Computed values

Compound; System; Functional; Remark; Surface deformation energy [eV]; Interaction energy of the deformed adsorbate and surface [eV]; Adsorption energy contribution from nonlocal vdW correlation [eV]; Zero-point energy change upon adsorption (ΔZPE) [eV]; Highest harmonic vibrational frequency of the adsorbate [cm⁻¹]
atomic O adsorbed on α-cristobalite SiO2(101) with 4.9 Si-CH3 per nm²; adsorbate surface density 0.61 × 10¹⁸ m⁻²; r2SCAN+rVV10; at best metastable, as a reacted form is lower in r2SCAN+rVV10; 0.02; -0.23; -0.09; 0.02; 115